An In atom (bonded to 6 O; 3.90 Å from the defect) at an O vacancy (charge +2; the missing O was bonded to 4 In and 1 Zn; nearest metals Zn at 2.2 Å, In at 2.5 Å, In at 2.6 Å, In at 2.7 Å and In at 2.8 Å) in amorphous indium-zinc oxide (5:1 In:Zn) was studied in r2SCAN (remark: such values missed their lab check, which had only other elements; a learned potential made the glass), where its ¹¹⁵In nuclear quadrupole coupling constant (C_Q) equals 195 MHz and its EFG asymmetry parameter η equals 0.52.

Within HSE06 (partly with r2SCAN force constants) + T-matrix and Boltzmann transport, a vacancy on O's site in ZnInGaO4 (space group R3m) (ordered model, (1 Ga + 3 In)-coordinated O site, neutral, 1e20 defects/cm³, averaged over directions) (remark: the same calculation in r2SCAN missed its lab check; the real, disordered material conducts heat much less well; probably a little high, from the phonon mesh; a lower structure may have been missed; this charge state may not be the stable one) is found to have a phonon thermal conductivity degradation (T = 300 K) of 28 % and an additional thermal resistivity at room temperature of 15 m K/kW.

The oxygen-silicon pair ($\mathrm{O_{i}}$–$\mathrm{Si_{Hf}}$) in monoclinic ordered Hf$_{0.5}$Zr$_{0.5}$O$_2$ (space group Pc) (an ordered alloy, in its lowest form at each charge) was studied in DD-r2SCAN (remark: not checked against measurements), where its (2+/0) transition level above the valence band equals 1.54 eV, its shift per unit pressure of the (+2/0) defect level measured from the valence band edge, E$_T$ − E$_V$ equals -14 meV/GPa and its pressure coefficient of the depth of the (+2/0) charge transition level below the conduction band edge equals 28 meV/GPa.

Within r2SCAN+rVV10, single Au atom on free-standing ML 1H-WS$_2$ with an in-plane S divacancy, both vacancies in the top face at adjacent sites (at the transition state for passing through) is found to have an energy cost of deforming the sheet of 6.30 eV.